DFT results

Calculations on GeSnTe<sub>2</sub> (space group P4/mmm, #123) (+3% [001]/[110] shear strain) with r2SCAN yield a reflectance at 589 nm of 71.10 %, a refractive index at 589 nm of 3.461, an extinction coefficient κ (λ = 589 nm) of 5.292, a refractive index at 193 nm of 1.596 and an extinction coefficient κ (λ = 193 nm) of 1.441.
Calculations on Zr<sub>2</sub>GeSbTe<sub>2</sub> (space group P-4m2, #115) with r2SCAN+D3(BJ) yield a reflectance at 589 nm of 49.30 %, a refractive index at 589 nm of 4.193, an extinction coefficient κ (λ = 589 nm) of 2.472, a refractive index at 193 nm of 1.240 and an extinction coefficient κ (λ = 193 nm) of 2.569.